First-principles data

| crystal | symmetry | theory | remark | total magnetic moment per atom [Bohr magnetons per atom] |
|---|---|---|---|---|
| N6Nb5 | P6_3/mcm, hexagonal | r²SCAN | - | 0.00 |
| EuZr(BO3)2 | P63/m | r²SCAN | the magnetic order is undecided | 0.70 |
| CuFeGaO4 | C2/c, monoclinic | r²SCAN | - | 0.00 |
| B6BiGeNa2 | P-3m1, trigonal | r2SCAN+rVV10 | - | 0.00 |